crystal & space group & system & functional & remark & result \\
\hline
Cu$_2$HgGeSe$_2$Te$_2$ & Fmm2 & - & GGA-PBEsol & - & N(E) within ~0.2 eV of E$_F$ 0.099 states/eV per atom; G$_{VRH}$ 21.80 GPa; VRH Young's modulus 58.22 GPa; VRH Poisson's ratio 0.336; longitudinal sound speed in the polycrystalline material 3.635 km s⁻¹; polycrystalline transverse sound velocity 1.808 km s⁻¹ \\
HfZr$_3$S$_8$ & Pm & - & rVV10 & - & bulk modulus K 39 GPa \\
BeCuGaS$_3$ & Cm & lattice fixed to that of BeCuGaSe$_3$ & revPBE0+SOC & - & lowest zone-center optical phonon frequency (negative if imaginary) 57.24 1/cm \\
LaYCu4 & F-43m & - & HSE & - & N(E) within ~0.2 eV of E$_F$ 0.802 states/eV per atom \\
MgBeC4 & Cmmm & - & r²SCAN & - & theoretical E$_g$^dir 2.937 eV \\
TlAlPAs & P$\bar{4}$m2 & - & r²SCAN & - & reciprocal of the direction-averaged inverse hole effective mass 0.110 mₑ \\
Cd$_2$VO$_4$ & C2/m & - & HSE12 & - & bulk modulus K 141 GPa \\
CdZnSn & P6$_3$mc & - & r²SCAN & - & N(E) within ~0.2 eV of E$_F$ 0.370 states/eV per atom; ħω_p (directional average) 6.847 eV; free-carrier plasma energy in the ab plane 6.967 eV; Drude plasma energy ħω_p along the c axis 6.600 eV; direction-averaged ρλ 11.67 10⁻¹⁶ Ω m²; ab-plane ρ × λ 11.45 10⁻¹⁶ Ω m² \\
SnSi$_3$ & Pmmn & -4.5% uniaxial deformation along [010] & PET-OMat-S (machine-learned potential) & - & atomic volume 23.2 Å^3/atom \\
Ga$_3$AlSbAs$_3$ & Pmm2 & - & GGA-PBEsol & doubtful: the gap is so narrow that the bands may be inverted & reciprocal of the direction-averaged inverse hole effective mass 0.068 mₑ \\
Mg$_2$SrO$_3$ & P$\bar{3}$m1 & - & DFT-LDA & without LO-TO splitting & highest phonon wavenumber at q = 0 (without LO–TO splitting) 597 1/cm \\
Ta$_2$S$_5$ & C2/c & - & r²SCAN & without LO-TO splitting & highest phonon wavenumber at q = 0 (without LO–TO splitting) 462 1/cm \\
Cd$_2$Zn$_3$S$_2$Se$_3$ & R3m & biaxially strained by +1% in the (11$\bar{2}$0) plane & Stillinger-Weber (force field) & - & strain-induced change in total energy 1.830 meV per atom; mean in-plane stress σ$_∥$ (positive = tensile) 1.250 GPa \\
FrBe2BO3F2 & R32 & +2% biaxial strain in the (0001) plane, other dimensions held & r²SCAN & - & average nearest-neighbor distance 1.640 Å; minimum distance from Fr to its nearest neighbors 3.080 Å; maximum first-shell bond length around francium 3.080 Å \\
Ca$_2$HgCuP$_2$ & P$\bar{6}$m2 & - & vdW-DF2 & doubtful: it relaxed to a cell whose proportions differ from the given one's by over 8% & enthalpy of formation -0.52 eV atom⁻¹ \\
Ga$_2$TaAsO$_8$ & Cmmm & - & r²SCAN & - & atomic volume 10.2 Å^3/atom \\